When Zr3VS8 [R-3m] is calculated with r²SCAN+D3(BJ), the net magnetic moment μ is 0.08 Bohr magnetons per atom.